Computed values

an O vacancy in amorphous InGaZnO4, mean over 6 sites with 2 Ga + 1 Zn around the O site / HSE06 hybrid DFT (remark: a learned potential made the glass; not checked against measurements; the RPA puts such levels lower in energy; some of its traps are shallow in r2SCAN, and may ionise in a larger cell) / energy separation EC − ET for the +2/0 transition, each charge state having made any downhill hop -0.31 eV